PET-OMAD-S+D3(BJ) (machine-learned potential) gives GaSc2N3 (Cmcm) (-1.5% biaxial strain in the (100) plane) an elastic strain energy of 4.464 meV atom⁻¹ and an average in-plane stress (σ_xx + σ_yy)/2 (tensile > 0) of -3.940 GPa.
r²SCAN gives Cr8Co (No. 139) (+1.5% (001) biaxial strain) (remark: doubtful) a mean atomic volume of 11.5 A^3/atom.